Simulation summary

Ir₂CrTa (I4/mmm) by r²SCAN => unscreened plasma energy of free electrons 3.54 eV, lowest plasmon 9.21 eV, sunlight absorbed by an opaque piece 41 %, daylight through a 10 nm film 15 %, mean interband ε2 from 800 to 2500 nm 43
Zr2AuAl (I4/mmm) by r²SCAN => unscreened plasma energy of free electrons 5.18 eV, least unscreened plasma energy over polarisations 4.21 eV, lowest plasmon 15.07 eV, plasmonic quality −ε1/ε2 at 633 nm 0.04, sunlight absorbed by an opaque piece 42 %, daylight through a 10 nm film 34 %
Zn₈Pt₃ (C2/m) by r²SCAN => unscreened plasma energy of free electrons 5.91 eV, least unscreened plasma energy over polarisations 4.72 eV, lowest plasmon 15.38 eV, plasmonic quality −ε1/ε2 at 633 nm 0.13, sunlight absorbed by an opaque piece 35 %, daylight through a 10 nm film 26 %
Y8AsP3Te4 (R-3m) by r2SCAN+rVV10 => unscreened plasma energy of free electrons 3.74 eV, least unscreened plasma energy over polarisations 2.61 eV, lowest plasmon 1.46 eV, width of clear window above plasmon 0.00 eV, sunlight absorbed by an opaque piece 62 %, daylight through a 10 nm film 56 %
Zn₂IrMg₄ (R3̄m) by r²SCAN => unscreened plasma energy of free electrons 5.02 eV, least unscreened plasma energy over polarisations 3.64 eV, lowest plasmon 13.33 eV, plasmonic quality −ε1/ε2 at 633 nm 0.29, sunlight absorbed by an opaque piece 37 %, daylight through a 10 nm film 20 %
PrRuSi (P4/nmm) by r²SCAN => unscreened plasma energy of free electrons 3.59 eV, least unscreened plasma energy over polarisations 3.35 eV, lowest plasmon 7.93 eV, sunlight absorbed by an opaque piece 50 %, daylight through a 10 nm film 26 %, width of hyperbolic range 0.00 eV
Zr₂HfMgC (P4/mmm) by r²SCAN => unscreened plasma energy of free electrons 3.79 eV, lowest plasmon 15.89 eV, sunlight absorbed by an opaque piece 51 %, daylight through a 10 nm film 25 %, width of hyperbolic range 0.00 eV, mean interband ε2 from 800 to 2500 nm 15
BaCo2Ga9 (P6/mmm) by r²SCAN => unscreened plasma energy of free electrons 3.26 eV, least unscreened plasma energy over polarisations 2.93 eV, lowest plasmon 13.47 eV, plasmonic quality −ε1/ε2 at 633 nm 0.06, sunlight absorbed by an opaque piece 41 %, daylight through a 10 nm film 15 %
Ga₃ZnMg₂ (Fmmm) by r²SCAN => unscreened plasma energy of free electrons 7.29 eV, least unscreened plasma energy over polarisations 6.90 eV, lowest plasmon 13.36 eV, plasmonic quality −ε1/ε2 at 633 nm 0.33, sunlight absorbed by an opaque piece 21 %, daylight through a 10 nm film 9 %
AlGa₃Au₄Y₂ (P4̄m2) by r²SCAN => unscreened plasma energy of free electrons 5.72 eV, least unscreened plasma energy over polarisations 5.50 eV, lowest plasmon 13.59 eV, plasmonic quality −ε1/ε2 at 633 nm 0.41, sunlight absorbed by an opaque piece 38 %, daylight through a 10 nm film 33 %
Ca3Pd8Cu (R3m) by r²SCAN => unscreened plasma energy of free electrons 3.53 eV, least unscreened plasma energy over polarisations 3.22 eV, lowest plasmon 9.14 eV, plasmonic quality −ε1/ε2 at 633 nm 0.48, sunlight absorbed by an opaque piece 37 %, daylight through a 10 nm film 32 %
HoCu3Mn4O12 (Im-3) by r2SCAN+U => unscreened plasma energy of free electrons 2.06 eV, sunlight absorbed by an opaque piece 75 %, daylight through a 10 nm film 67 %, mean interband ε2 from 800 to 2500 nm 1.9
CuHf₂Si (P2₁/m) by r²SCAN => unscreened plasma energy of free electrons 3.80 eV, least unscreened plasma energy over polarisations 2.90 eV, lowest plasmon 17.53 eV, plasmonic quality −ε1/ε2 at 633 nm 0.11, sunlight absorbed by an opaque piece 46 %, daylight through a 10 nm film 37 %
Pd₂Ca₃Ge₇ (Cmmm) by r²SCAN => unscreened plasma energy of free electrons 4.96 eV, least unscreened plasma energy over polarisations 2.94 eV, lowest plasmon 14.10 eV, plasmonic quality −ε1/ε2 at 633 nm 0.60, sunlight absorbed by an opaque piece 34 %, daylight through a 10 nm film 29 %
Pt₂MoTa (I4/mmm) by r²SCAN => unscreened plasma energy of free electrons 5.22 eV, lowest plasmon 13.93 eV, sunlight absorbed by an opaque piece 37 %, daylight through a 10 nm film 13 %, width of hyperbolic range 0.00 eV, mean interband ε2 from 800 to 2500 nm 40
IrRh₂ (I4/mmm) by r²SCAN => unscreened plasma energy of free electrons 9.33 eV, least unscreened plasma energy over polarisations 8.68 eV, lowest plasmon 22.46 eV, plasmonic quality −ε1/ε2 at 633 nm 0.91, sunlight absorbed by an opaque piece 17 %, daylight through a 10 nm film 9 %